Simulation summary

[r2SCAN meta-GGA] tetragonal Sn2AuPdBa in P4/nmm: nearest-neighbour Pd–Sn distance = 2.68 angstrom, nearest-neighbour Au–Sn distance = 2.79 angstrom, nearest-neighbour Ba–Pd distance = 3.60 angstrom
[r2SCAN+rVV10] HgGa2Br6 in C2/c: average net Bader charge per Hg atom = 0.05 e, average net Bader charge per Ga atom = 1.37 e, average net Bader charge per Br atom = -0.47 e
[r2SCAN+U] triclinic Nb3FeBi6O18 in P1: C11 = 171 GPa, C12 = 16.4 GPa, C13 = 60.3 GPa, C22 = 141 GPa, C23 = 43.3 GPa, C33 = 107 GPa
[r2SCAN meta-GGA] hexagonal AlCu in P-6m2: nearest-neighbour Cu–Al distance = 2.57 angstrom